* Ru(0001)/a-SiO2/Ru(0001) stack with 1.1 extra O atoms per nm², added O atom (bonded to 4 Ru at 1.91 to 1.93 Å; 3.5 Å into the electrode from the electrode's outer plane) at interstitial O (3.5 Å into the electrode from the electrode's outer plane) in a stack: PBEsol ΔSCF on r2SCAN geometries (remark: atoms' shifts narrowly missed their lab check; one small model of the interface) O 1s BE (vs. EF, calibrated to one measured line) 532.02 eV
* clean (-111)-oriented monoclinic ZrO2 surface, surface O atom (bonded to 2 Zr, and to Si of the adsorbate; 0.1 Å above the adsorbate-free surface's top heavy atom) beside reacted SiMe3(OMe) (split into C3H9Si (on O) and CH3O (on Zr)), coverage 0.75 per nm²: PBEsol ΔSCF on r2SCAN+rVV10 geometries (remark: its lab check passed, but had no case like this; other products may be lower) O 1s core-level binding energy (CLBE, from the surface's pre-adsorption vacuum level, aligned to one measured peak) 536.02 eV, O 1s binding energy shift relative to the substrate peak 0.68 eV